How well do first-principles methods describe PbZnVO4(OH) (Pnma)?

### Density
| source | value | notes |
|---|---|---|
| r²SCAN+U | 6.21 g/cm³ | calculated |
| r2SCAN | 6.21 g/cm³ | calculated |
| expt. | 6.2 g/cm³ | descloizite, from specific gravity |
| expt. | 6 g/cm³ | descloizite |
| expt. | 6.15 g/cm³ | descloizite |